formula & symmetry & functional & remark & result \\
\hline
GaVZr & Pnma & r2SCAN & - & maximum spin moment within an atomic sphere 1.65 μ_B; energy of the lowest competing magnetic order relative to the lowest altermagnetic order -97 meV per magnetic atom \\
InCuPd$_{6}$ & P4/mmm & r2SCAN & - & palladium 4d occupation number per atom 9.4; occupied Pd 4d band center relative to the Fermi level -2.59 eV; copper 3d occupation number per atom 9.7; occupied Cu 3d band center relative to the Fermi level -2.16 eV; indium 5s occupation number per atom 1.1; occupied In 5s band center relative to the Fermi level -6.40 eV \\
RbBaBr3 & Pnma & r²SCAN+rVV10 & - & minimum barium–bromine bond distance d$_{min}$ 3.16 Å; minimum rubidium–bromine bond distance d$_{min}$ 3.36 Å \\
Hf2MnCo2Al5 & P4/mbm & r2SCAN & - & PDOS(E$_{F}$) of hafnium 5d orbitals per eV per atom of Hf 0.50; PDOS(E$_{F}$) of manganese 3d orbitals per eV per atom of Mn 1.02; PDOS(E$_{F}$) of cobalt 3d orbitals per eV per atom of Co 0.53; PDOS(E$_{F}$) of aluminum 3p orbitals per eV per atom of Al 0.18 \\
In$_{5}$AgTi$_{4}$ & P4/mmm & r2SCAN & - & (ρλ)_max (worst transport axis) 66.8 ×10⁻¹⁶ Ω m² \\
NaBN$_{2}$H$_{6}$ & P2$_{1}$/c & r2SCAN & - & theoretical electronic band gap 4.9 eV \\
CrB-type GaLa & - & r2SCAN & - & V$_{zz}$ at the La nucleus -1.62 ×10²¹ V/m²; asymmetry parameter of the electric field gradient at La 0.85; size of the La NMR quadrupolar coupling C$_{Q}$ 8.07 MHz; frequency of the uppermost La NQR line 1.60 MHz; V$_{zz}$ at the Ga nucleus -2.66 ×10²¹ V/m²; asymmetry parameter of the electric field gradient at Ga 0.80 \\
Ga$_{2}$BaO$_{4}$ & P6$_{3}$22 & r²SCAN + SOC & - & spin-orbit-induced spin splitting in the valence band 0.00 meV; spin-orbit-induced spin splitting in the conduction band 0.00 meV \\
Ag$_{3}$Mg$_{2}$Sr & P6/mmm & r2SCAN & - & modulus of rigidity (G) 24.5 GPa; Young's modulus E 63.5 GPa; Poisson's ratio σ 0.29; calculated density 5.59 g/cm³; inverse volume compressibility 51.3 GPa; universal anisotropy index A^U 0.02 \\
NpI$_{4}$O$_{12}$ & P4$_{2}$/n & r²SCAN+rVV10 & elastically unstable & calculated density 6.15 g/cm³ \\
Al$_{2}$Cr & Cmcm & r2SCAN & - & (ρλ)_max (worst transport axis) 307 ×10⁻¹⁶ Ω m² \\
Ag$_{2}$Pd$_{2}$Ca$_{7}$ & Imm2 & r2SCAN & - & bandwidth of hyperbolic dispersion 0.00 eV; mean interband ε″ (800–2500 nm) 36 \\
Sn$_{2}$ZrSc$_{3}$N$_{2}$ & P3m1 & r2SCAN & - & wavelength at the reflectance minimum 700 nm; reflectivity at the dip 48 % \\
TiPbLi$_{4}$O$_{6}$ & C2 & r²SCAN shifted to the HSE06 gap & - & photon energy hν at the 1 per micron onset of direct absorption 3.93 eV; theoretical optical absorption onset relative to E$_{g}$ 0.19 eV; photon energy hν at the 10 per micron onset of direct absorption 4.17 eV; direct absorption coefficient at 589 nm 0.00 per μm; photovoltaic efficiency limit of a 0.5 μm film from direct optical transitions 0.1 % \\
Zn$_{8}$AgY$_{3}$ & R3m & r2SCAN & - & modulus of rigidity (G) 32.1 GPa; Young's modulus E 84.8 GPa; Poisson's ratio σ 0.32; calculated density 6.91 g/cm³; inverse volume compressibility 79.1 GPa; universal anisotropy index A^U 0.51 \\
MnCaCs$_{2}$Cl$_{6}$ & Fm$\bar{3}$m & r²SCAN+U+rVV10 & - & average Bader charge of Cs 0.88 e; average Bader charge of Ca 1.58 e; average Bader charge of Mn 1.48 e; average Bader charge of Cl -0.80 e \\